Calculated properties

HSE06 gives H_i near the interface of nitrided SiO$_2$ with polar-face 4H-SiC (4.9 Å into the 4H-SiC from interface 1, the Si face, (0001), of 4H-SiC against nitrided SiO2, bonded to 1 C + 1 Si at charge +1, bonded to 4 Si at charge -1) (remark: one site in one model; shallow levels aren't counted; its depth differs with its charge) a favoured charge state with the Fermi energy at the 4H-SiC VBM of 1 e and a stable defect charge in the n-type limit (E$_F$ = E$_{CBM}$) of 4H-SiC of -1 e.